With r2SCAN ΔSCF on r2SCAN+rVV10 geometries, we obtain for a C atom (in C5H7O2, which has no bond to the surface; bonded to O and 2 C; one of 2 alike) of reacted acetylacetone (enol) (split into C5H7O2 (with no bond to the surface) and H (on N)) on GaN(10-10), with one NH2 on each top Ga and one H on each top N (coverage 1.01 per nm²) (remark: its lab check passed, but had no case like this; other products may be lower) a C 1s binding energy (referenced to the vacuum level of the adsorbate-free surface, calibrated to one measured line) of 290.79 eV.